DFT results

| Compound | Symmetry | Functional | Remark | ΔE_f [eV/atom] | experiment |
|---|---|---|---|---|---|
| Cs2AgSbCl6 double perovskite | Fm-3m | PET-OMat-S (machine-learned potential) | - | -1.47 | - |
| Al₄AsP₃ | P-43m | PET-OMat-S (machine-learned potential) | - | -0.59 | - |
| WMoN₂ | Pmm2 | DFT-PBE | doubtful: it includes the strain energy of another functional's geometry | -0.21 | - |
| LuAuGe | P6₃mc | SevenNet-0 (machine-learned potential) | - | -0.79 | - |
| GaAlPSb | Pmm2 | PET-OMat-S (machine-learned potential) | - | -0.26 | - |
| YB₂C₂ | P4/mbm | DFT (LDA) | - | -0.53 | - |
| orthorhombic OsB2 | Pmmn | PET-OMAD-S (machine-learned potential) | - | -0.23 | - |
| gamma-molybdenum monocarbide | - | DFT-PBE | - | -0.20 | formation enthalpy -8.4 kJ/mol (simple hexagonal, 298 K) |